DFT results

Calculations on monoclinic FeCo$_{3}$B$_{4}$ (Pm, no. 6) with r²SCAN yield an elongation of the equilibrium shape of 1.08, a flatness of the equilibrium shape of 1.11, a share of the equilibrium shape on its main form of face of 34 %, a mean surface energy of the equilibrium shape of 2.485 J/m², a formation energy of a 5 nm particle of -0.100 eV per atom and a sphericity of the equilibrium shape of 0.92. With r²SCAN+rVV10, we obtain for the (110) surface of Cd3BeTe4 (I-42m) a surface energy of 0.41 J/m2.